DFT results

r2SCAN+U gives BaTi6O13 (P-1) a net moment of 0.00 μB/atom.
r2SCAN meta-GGA predicts that Ca2Zn7Al (P-4m2) has a net moment of 0.00 μB/atom.
r2SCAN meta-GGA gives BaCaSi (Pnma) a net moment of 0.00 μB/atom.
r2SCAN meta-GGA gives Fe6CoGe (P4/mmm) a net moment of 2.22 μB/atom.
r2SCAN+rVV10 gives cubic CsSnCl3 (Pm-3m) a net moment of 0.00 μB/atom.
r2SCAN+U gives CaCu3Ge4O12 (Im-3) a net moment of 0.15 μB/atom.
r2SCAN meta-GGA gives TiSnSb (Fddd) a net moment of 0.00 μB/atom.
r2SCAN meta-GGA predicts that NiAu7 (Fm-3m) has a net moment of 0.00 μB/atom.
r2SCAN meta-GGA predicts that NaCaP (F-43m) has a net moment of 0.00 μB/atom.
r2SCAN meta-GGA gives KTlSe3 (Cmc2_1) a net moment of 0.00 μB/atom.
r2SCAN+rVV10 gives BaZrTe3 (Pnma) a net moment of 0.00 μB/atom.
r2SCAN meta-GGA gives Mn2PdB (Cmcm) a net moment of 0.00 μB/atom.